Computed values

Fe3Ir8 (space group C2/m, #12) by r2SCAN+rVV10 → net moment 0.29 μB/atom
TbIrGe (space group Pnma, #62) by DFT-r2SCAN (remark: 4f moments left out) → net moment 0.00 μB/atom
Pd4Au4Cd (space group I4/mmm, #139) by DFT-r2SCAN → density 14.87 g/cm³, energy above competing phases 12 meV/atom, cohesive energy 3.67 eV/atom, states at Fermi level 0.31 per eV per atom
LaCo3SiB (space group P6/mmm, #191) by DFT-r2SCAN → net moment 0.00 μB/atom
TiSe5 (space group Cmcm, #63), temperature: 300 by scattering in proportion to the density of states in r2SCAN with spin-orbit coupling → Seebeck coefficient without doping at 300 K, with scattering in proportion to the density of states 85 μV/K
Sc4FeAl3 (space group P4/mmm, #123), (103) facet by DFT-r2SCAN → work function 3.75 eV
Li6CrH8 (space group Fm-3m) by DFT-r2SCAN → largest atomic moment 2.62 μB, magnetisation 0.35 T, size of the spin polarisation at Fermi level 100 %, lead of parallel spins over the best other order 39 meV per magnetic atom
RbK2Au3P2 (space group R-3m) by r2SCAN+rVV10 → net moment 0.00 μB/atom